Simulation summary

Compound; Symmetry; Case; Theory; Energy relative to the unstrained cell [meV/atom]; Uniaxial stress, positive in tension [GPa]
ordered Sc0.8Al0.2N; I4/mmm, #139; ε = +2% along [100], all other strain components zero; SevenNet-l3i5+D3(BJ) (machine-learned potential); 5.424; 7.931